Computed values

When V_O with 2 added F near the a-HfO2/a-In2O3 interface (1.3 Å into the amorphous In2O3 from interface 1) is calculated with r2SCAN (remark: one site in one model; a nearby site is lower; a lower state of another sort isn't counted; a lower structure may be missing; not checked against measurements), the dissociation energy into 2 separate interstitial F atoms 5.8 Å into amorphous In2O3 (positive if bound), Fermi level at the valence band maximum of amorphous In2O3 is -0.64 eV, the dissociation energy into 2 separate interstitial F atoms 5.8 Å into amorphous In2O3 (positive if bound), Fermi level at midgap in amorphous In2O3 is 1.23 eV and the energy gained by binding 2 separate interstitial F atoms from 5.8 Å into a-In2O3 (positive if bound), EF at the bottom of the a-In2O3 conduction band is 1.23 eV.